DFT results

Formula & Case & Method & Remark & Result \\
\hline
amorphous SiO2 with 4.1 OH per nm² & C atom (in C5H9N2, which has no bond to the surface; bonded to 3 H and N; one of 2 alike) of reacted 1,3-dimethylimidazol-2-ylidene (turned into C5H9N2 (with H from the slab, with no bond to the surface)), coverage 0.69 per nm² & PBEsol ΔSCF on r2SCAN+rVV10 geometries & its lab check passed, but had no case like this; one small patch, and a learned potential made the glass; the surface is metastable, as it has a lower form; other products may be lower & C 1s core-electron binding energy (CEBE) from the adsorbate-free substrate's vacuum level on a scale anchored to one measured line 292.11 eV \\
clean Ru(0001) & C atom (in C9H9O3Ru; bonded to O and Ru; one of 3 alike) of the adsorbed product of the step Ru(dmbd)(CO)3 → C9H9O3Ru* + H* (Ru(dmbd)(CO)3 dissociates at a C-H bond of one of the diene's methyls; dmbd = 2,3-dimethylbutadiene), θ = 0.99 nm⁻² & r2SCAN ΔSCF on r2SCAN+rVV10 geometries & its lab check passed, but had no case like this; the product may have lower forms; a charge-transfer final state, so the main line may lie higher & C 1s BE (vs. E$_F$, one-point calibration to experiment) 286.75 eV \\
HfO$_2$($\bar{1}$11) (monoclinic, clean surface) & C atom (in C9H24HfN3; bonded to 3 H and N; C-N 1.46 Å) of the adsorbed product of the step Hf(NEtMe)4 → Hf(NEtMe)3* + NEtMe*, θ = 0.76 nm⁻² & PBEsol ΔSCF on r2SCAN+rVV10 geometries & its lab check passed, but had no case like this; the product may have lower forms & C 1s core-electron binding energy (CEBE) from the adsorbate-free substrate's vacuum level on a scale anchored to one measured line 290.44 eV \\
Si(100)-(2×1), with one H on each dimer atom & C atom (in C4F5; bonded to 2 C and F) of reacted hexafluorobutadiene (split into C4F5 (on Si) and F (on Si)), coverage 0.85 per nm² & r2SCAN ΔSCF on r2SCAN+rVV10 geometries & its lab check passed, but had no case like this; other products may be lower & C 1s core-electron binding energy (CEBE) from the adsorbate-free substrate's vacuum level on a scale anchored to one measured line 292.08 eV \\
clean RuAl(110) surface & C atom (bonded to 3 H and C) of intact adsorbed acetylacetone (enol), θ = 1.00 nm⁻² & PBEsol ΔSCF on r2SCAN+rVV10 geometries & its lab check passed, but had no case like this & C 1s BE (vs. E$_F$, one-point calibration to experiment) 284.82 eV \\
bare α-Al2O3(0001) & C atom (bonded to H, 2 C and Pt, and to Al of the surface) of intact adsorbed Pt(MeCp)Me3, coverage 0.73 per nm² & HSE06 ΔSCF on r2SCAN+rVV10 geometries & its lab check passed, but had no case like this & C 1s core-electron binding energy (CEBE) from the adsorbate-free substrate's vacuum level on a scale anchored to one measured line 290.19 eV \\
bare TaC(100) & surface C atom (bonded to 6 Ta; 2.2 Å below the surface's top heavy atom; one of 13 alike) & PBEsol ΔSCF on r2SCAN+rVV10 geometries & its lab check passed, but had no case like this & C 1s BE (vs. E$_F$, one-point calibration to experiment) 283.65 eV; binding energy offset of the carbon 1s photoemission peak from the substrate's own peak 0.23 eV \\
clean Mo(110) & C atom (bonded to 2 H, O and C; one of 4 alike) of intact adsorbed Si(OEt)4, θ = 0.89 nm⁻² & PBEsol ΔSCF on r2SCAN+rVV10 geometries & its lab check passed, but had no case like this; partly dissociated, with a bond stretched by over 18% & C 1s BE (vs. E$_F$, one-point calibration to experiment) 286.34 eV \\
clean TiN(100) surface & C atom (bonded to 3 H and C) of intact adsorbed HexSH, θ = 0.86 nm⁻² & RPBE ΔSCF on r2SCAN+rVV10 geometries & its lab check passed, but had no case like this; the hole is probably overscreened in this small cell & C 1s BE (vs. E$_F$, one-point calibration to experiment) 286.09 eV \\
gaseous (1,3-cyclohexadiene)(methylcyclopentadienyl)iridium (Ir(MeCp)(chd)) & C atom (bonded to H, 2 C and Ir; C-C 1.43 to 1.44 Å, C-Ir 2.11 Å; one of 2 alike), in the isolated-molecule limit & RPBE ΔSCF on r2SCAN+rVV10 geometries & its lab check passed, but lacked some of these elements & C 1s core ionization energy (vacuum-level reference, calibrated using one measured peak) 289.87 eV; C 1s binding energy shift relative to C bonded to 4 H in gas-phase CH$_4$ -0.97 eV \\
clean NiAl(110) surface & C atom (bonded to 3 H and Al; one of 2 alike) of intact adsorbed AlMe3, θ = 1.08 nm⁻² & r2SCAN ΔSCF on r2SCAN+rVV10 geometries & its lab check passed, but had no case like this & C 1s BE (vs. E$_F$, one-point calibration to experiment) 282.73 eV \\
bare Ir(111) & C atom (in CH3; bonded to 3 H, and to Ir of the surface; one of 2 alike) of reacted InMe3 (split into CH3In (on Ir) and 2 × CH3 (on Ir)), coverage 0.98 per nm² & RPBE ΔSCF on r2SCAN+rVV10 geometries & its lab check passed, but had no case like this; other products may be lower & C 1s BE (vs. E$_F$, one-point calibration to experiment) 282.84 eV \\
clean W(110) & C atom (in C8H23N4Zr; bonded to H and N, and to 3 W of the surface) of reacted Zr(NMe2)4 (split into C8H23N4Zr (on W) and H (on W)), θ = 0.88 nm⁻² & RPBE ΔSCF on r2SCAN+rVV10 geometries & its lab check passed, but had no case like this; other products may be lower & C 1s BE (vs. E$_F$, one-point calibration to experiment) 284.35 eV \\